Calculated properties

According to rev-vdW-DF2, the reaction Ta(N(CH3)2)3(NH)* + H* → Ta(N(CH3)2)2(NH)* + HN(CH3)2* on N-terminated ε-TaN(10-11) (remark: this method missed its lab check; the saddle is only one stage's, and another may be higher; a much lower path may exist; DFT didn't follow the whole path) has an ETS − EIS, with the reactants adsorbed separately as the initial state of 1.97 eV. At the RPBE//rev-vdW-DF2 level, *CH2CHCHCH2O + *O → *CH2CHCCH2O + *OH on Ru(10-15) shows an ETS − EIS, with the reactants adsorbed separately as the initial state of 2.43 eV. At the r2SCAN+rVV10//rev-vdW-DF2 level, TaBr5* + AlI2* → TaBr4* + AlBrI2* on Al3Ta(110) (Al termination) (remark: the same calculation in rev-vdW-DF2 missed its lab check; close to its periodic image, so may depend on the cell's size) shows an ETS − EIS, with the reactants adsorbed separately as the initial state of 0.16 eV. According to RPBE//rev-vdW-DF2, the reaction of adsorbed NH3 with adsorbed Cl to form adsorbed NH2 and adsorbed HCl on the Si-terminated (112) surface of MoSi2 in the tetragonal structure (remark: a lower minimum lies just before the saddle) has an ETS − EIS, with the reactants adsorbed separately as the initial state of 1.16 eV. At the rev-vdW-DF2 level, the reaction Ti(CH3CH(CH3)O)* + H* → Ti* + CH3CH(CH3)OH* on Al-terminated γ-TiAl(110) (remark: this method missed its lab check; the saddle is only one stage's, and another may be higher; DFT didn't follow the whole path) shows an ETS − EIS, with the reactants adsorbed separately as the initial state of 2.24 eV. According to optB88-vdW//rev-vdW-DF2, the reaction Mo(acac)2* + O* → Mo(acac)* + CH3C(O)2CHC(CH3)O* on Mo(110) (acac: acetylacetonate) (remark: the same calculation in rev-vdW-DF2 missed its lab check; the saddle has no imaginary mode on a rigid slab; the saddle is only one stage's, and another may be higher; DFT didn't follow the whole path) has an ETS − EIS, with the reactants adsorbed separately as the initial state of 2.77 eV. According to r2SCAN+rVV10//rev-vdW-DF2, the surface reaction PtCl(ads) + H(ads) → Pt(ads) + HCl(ads) on Si-terminated PtSi(011) (b < a < c setting) (remark: the same calculation in rev-vdW-DF2 missed its lab check; only an estimate, as no saddle converged) has an ETS − EIS, with the reactants adsorbed separately as the initial state of 2.04 eV. According to RPBE//rev-vdW-DF2, the reaction of adsorbed CpTiCl3 with adsorbed Al(CH3)2 to give adsorbed CpTiCl2 and Al(CH3)2Cl on Al3Ti(110) with Al termination (remark: a lower minimum lies just before the saddle; further bonds break past the saddle) has an ETS − EIS, with the reactants adsorbed separately as the initial state of 0.60 eV. At the r2SCAN+rVV10//rev-vdW-DF2 level, *CH3C(O)CHC(CH2)O + *O → *CH2C(O)CHC(CH2)O + *OH on Co(0001) (remark: the same calculation in rev-vdW-DF2 missed its lab check; the barrier may be too low, as DFT didn't follow the whole path) shows an ETS − EIS, with the reactants adsorbed separately as the initial state of 0.99 eV. At the rev-vdW-DF2 level, the surface reaction TaBr5* + H* → TaBr4* + HBr* on the Si-terminated TaSi2(10-12) surface (remark: this method missed its lab check; the barrier may be far too high, as the path may not begin at the reactant's lowest pose) shows an ETS − EIS, with the reactants adsorbed separately as the initial state of 1.27 eV. At the r2SCAN+rVV10//rev-vdW-DF2 level, the reaction Ir(MeCp)(chd)* + O* → Ir(cyclo[CH2CHCHCHCHCH])(MeCp)* + OH* on Ir(211) (chd: 1,3-cyclohexadiene) (remark: the same calculation in rev-vdW-DF2 missed its lab check; a much lower path may exist) shows an ETS − EIS, with the reactants adsorbed separately as the initial state of 1.80 eV. According to rev-vdW-DF2, *CH2C(O)CHC(C)O + *O → *CHC(O)CHC(C)O + *OH on Rh(211) (remark: this method missed its lab check) has an ETS − EIS, with the reactants adsorbed separately as the initial state of 1.75 eV. According to rev-vdW-DF2, the reaction Co(acac)3* + H* → Co(acac)2* + Hacac* on Al/Co-terminated CoAl(110) (Hacac: acetylacetone (enol), acac: acetylacetonate) (remark: this method missed its lab check; a lower minimum lies just before the saddle; DFT didn't follow the whole path) has an ETS − EIS, with the reactants adsorbed separately as the initial state of 1.60 eV. According to r2SCAN+rVV10//rev-vdW-DF2, MoI4* + SiH3* → MoI3* + SiH3I* on Mo3Si(110) (Si termination) (remark: the same calculation in rev-vdW-DF2 missed its lab check; a lower minimum lies just before the saddle; only an estimate, as no saddle converged) has an ETS − EIS, with the reactants adsorbed separately as the initial state of 1.15 eV. At the rev-vdW-DF2 level, NH3* + F* → NH2* + HF* on NiSi(111) (Ni/Si termination) (remark: this method missed its lab check; the top lies below the separated reactants or products) shows an ETS − EIS, with the reactants adsorbed separately as the initial state of 1.45 eV. According to RPBE//rev-vdW-DF2, *CH3CH(CH)NCHCNC(CH2)CH2 + *O → *CH3CH(C)NCHCNC(CH2)CH2 + *OH on Ni(111) has an ETS − EIS, with the reactants adsorbed separately as the initial state of 1.34 eV. At the RPBE//rev-vdW-DF2 level, the SiH4(a) + F(a) → SiH3(a) + HF(a) step at the silicon-terminated (011) plane of the MnP-type phase of RhSi (indexed with b < a < c) (remark: only an estimate, as no saddle converged) shows an ETS − EIS, with the reactants adsorbed separately as the initial state of 1.03 eV. At the RPBE//rev-vdW-DF2 level, the reaction ScCp2* + H* → Sc(Cp)* + CpH* on Al/Sc-terminated Al3Sc(111) (remark: only an estimate, as no saddle converged) shows an ETS − EIS, with the reactants adsorbed separately as the initial state of 1.24 eV.